formula	space group	case	method	N(E) within ~0.4 eV of EF [states/eV per atom]
strontium copper platinum germanide SrCuPtGe2	I-4m2, no. 119	-	r²SCAN	0.439
gold bismuth arsenide AuBi2As	R3m, no. 160	Sn_Bi defect (site 1 of 2), 12.5% Sn	HSE	0.392